Compound, Symmetry, Theory, Total magnetic moment per atom [μB/atom]
Cu2TlO2, "Imma, no. 74", r2SCAN+U, 0.00
NpGa3, Pm-3m, r2SCAN, 0.00
ReHgTl2Cl8, "P-1, no. 2", r2SCAN+rVV10, 0.00
Ni8FeGe2, "Immm, no. 71", r2SCAN, 0.00
ZnRbCsF5, "Pmmm, no. 47", r2SCAN, 0.00
EuRbS2, "R-3m, no. 166", r2SCAN+rVV10, 1.50
Sc4CS, "Imma, no. 74", r2SCAN, 0.00
Ti2PuBa3O9, "P-3m1, no. 164", r2SCAN+U, 0.00
AlRuCoGe, "F-43m, no. 216", r2SCAN, 0.00
Nb3MnO6, "C2/m, no. 12", r2SCAN+U, 0.00
La6SbS4, Cmcm, r2SCAN+rVV10, 0.00
YAm5N6, C2/m, r2SCAN, 2.50